Computed values

Formula; Space group; Theory; Formation energy [eV/atom]
C6H13FO5; P2_1; r2SCAN+rVV10; -0.61
HfK2PuTe4; P2/m; r2SCAN+rVV10; -1.25
AgNaPdSe2; Cmc2_1; r2SCAN; -0.59
Am2CoFeO6; P2_1/c; r2SCAN+U; -2.42
CuF8Ni2Sr; Cmmm; r2SCAN+U; -2.59
Al3AuBa2Zn4; P-4m2; r2SCAN; -0.30
C3H14N2O11S2U; P-1; r2SCAN+rVV10; -1.11
Au(H5O2)(NO3)4·H2O; C2/c; r2SCAN+rVV10; -0.59